First-principles data

Rb2InGaAs2O (Cm, #8); HSE06 (remark: doubtful: it includes the strain energy of another functional's geometry); energy of mixing from Rb2In2As2O and Rb2Ga2As2O in the C2/m structure 8.530 meV/atom